{"compound": "rhombohedral Ba7Ca2Mn3Nb2O20", "space_group": "R-3m, rhombohedral", "method": "r²SCAN+U", "atomic volume [A^3/atom]": 15.4}
{"compound": "orthorhombic Sr-In-Sn compound Sr3In8Sn3", "space_group": "Immm, orthorhombic", "method": "r²SCAN+rVV10", "density [g/cm^3]": 6.42, "decomposition energy (negative if stable) [meV per atom]": 31, "atomization energy per atom [eV/atom]": 3.07, "total density of states (TDOS) at E_F [per eV per atom]": 0.33}
{"compound": "rhombohedral Co-Ir compound Co4Ir3", "space_group": "R-3m, rhombohedral", "method": "r2SCAN", "atomic volume [A^3/atom]": 12.6}
{"compound": "rhombohedral Na-Zn compound Na2Zn3", "space_group": "R-3m, rhombohedral", "method": "r2SCAN", "atomic volume [A^3/atom]": 20.8}